Computed values

formula, symmetry, experiment, theory, result
Na2CuHgCl6, P1, -, r2SCAN+U+rVV10, NN Cu–Cl separation 2.28 Å; NN Hg–Cl separation 2.38 Å; NN Na–Cl separation 2.68 Å
Ba2AgPuO6, C2/m, -, r2SCAN+U, mean Bader atomic volume of silver 16.3 Å³; mean Bader atomic volume of barium 23.8 Å³; mean Bader atomic volume of plutonium 12.8 Å³; mean Bader atomic volume of oxygen 13.9 Å³
BaCaMgAs2, Cmc21, -, r2SCAN+rVV10, mean Bader atomic volume of barium 29.6 Å³; mean Bader atomic volume of calcium 14.5 Å³; mean Bader atomic volume of magnesium 7.2 Å³; mean Bader atomic volume of arsenic 44.2 Å³
4Hc-TaSe2, -, TaSe2 (phase not stated): bulk modulus = 44 GPa, r2SCAN+rVV10, compression modulus 46 GPa
Pd6CuBi, P4/mmm, -, DFT-r2SCAN, worst-axis resistivity scaling figure of merit ρ0 × λ 20.7 ×10⁻¹⁶ Ω m²
Rb2PtI4Br2, I4/mmm, -, r2SCAN+rVV10, electron DOS effective mass 0.68 m_0; effective DOS Nc (T = 300 K) 1.4e+19 per cm³; energy difference between the first and second conduction bands 1.16 eV; effective mass of a hole (m*h) 0.79 m_0; density of states effective mass of holes 1.6 m_0; valence band effective density of states Nv at 300 K 5.1e+19 per cm³
EuCuOSe, P4/nmm, -, DFT-r2SCAN, magnetic moment at the Eu site 6.14 Bohr magnetons; magnetic moment at the Cu site -0.05 Bohr magnetons; magnetic moment at the O site -0.10 Bohr magnetons; magnetic moment at the Se site -0.04 Bohr magnetons
RbK2NpBr6, P21/c, -, r2SCAN+U, valence band edge splitting ΔEv between spin channels 1.58 eV; E_CBM(opposite spin) − E_CBM 0.76 eV
CaCuScTeS2, Cmcm, -, DFT-r2SCAN, mh* along a 0.18 m_0; mh* (∥ c) 0.88 m_0; hole effective mass along b 9.4 m_0
GaCrF5, C2/c, -, r2SCAN+SOC, MCA constant 0.35 MJ/m³; magnetic anisotropy energy (MAE) 0.20 meV per magnetic atom
La2Co3RuAs4, P-4m2, -, DFT-r2SCAN, NN Co–As separation 2.35 Å; NN Ru–As separation 2.48 Å; NN La–As separation 3.13 Å
Y2Au6Ga, P-3m1, -, DFT-r2SCAN, imaginary part of the dielectric constant due to interband transitions at 0.5 eV 92; imaginary part of the dielectric constant due to interband transitions at 0.75 eV 82; imaginary part of the dielectric constant due to interband transitions at 1 eV 53; imaginary part of the dielectric constant due to interband transitions at 1.25 eV 33; imaginary part of the dielectric constant due to interband transitions at 1.5 eV 24; imaginary part of the dielectric constant due to interband transitions at 2 eV 17
Pt15Zn4Sb, P4/mmm, -, DFT-r2SCAN, density of states at the Fermi energy 0.77 per eV per atom
VNi2Pt8, C2/m, -, DFT-r2SCAN, NN Ni–Pt separation 2.65 Å; NN V–Pt separation 2.70 Å
Ba4ScRu3O12, R-3m, -, DFT-r2SCAN, NN Ru–O separation 1.94 Å; NN Sc–O separation 2.09 Å; NN Ba–O separation 2.84 Å
Au2Bi3, C2/c, -, r2SCAN+rVV10, DOS(EF) (with SOC) 0.36 per eV per atom
Na3Li3HgCl8, R-3m, -, DFT-r2SCAN, hull distance 19 meV atom⁻¹; E_coh 3.06 eV/atom; density ρ 3.02 g/cm^3; spin-orbit-corrected formation energy per atom -1.805 eV/atom
Y2MgIr4Sn3, P-4m2, -, DFT-r2SCAN, lightness in the CIE L*a*b* color space 76; CIE 1976 a* coordinate -3; CIELAB b* 2; C* (CIELAB color) 4
NaAmP2S6, P-1, -, DFT-r2SCAN, valence band effective density of states Nv at 300 K 9.9e+19 per cm³; separation of the two highest valence bands in the VBM spin channel 0.04 eV; energy separation between the spin-up and spin-down valence-band maxima 0.30 eV
HfTi5N6, C2/m, -, DFT-r2SCAN, C11 532 GPa; C12 155 GPa; C13 180 GPa; C22 523 GPa; C23 173 GPa; C33 510 GPa
Li4CrSbPo2O12, P1, -, DFT-r2SCAN, ΔEf -1.58 eV/atom
Zr2S, Pnnm, -, DFT-r2SCAN, C44 97.7 GPa; C55 85.4 GPa; C66 48.7 GPa
YbAcON, Pca21, -, DFT-r2SCAN, ΔEf -2.21 eV/atom
Mn2Sb3Te, Pm, -, DFT-r2SCAN, magnitude of the Mn spin magnetic moment with spin-orbit coupling 3.78 Bohr magnetons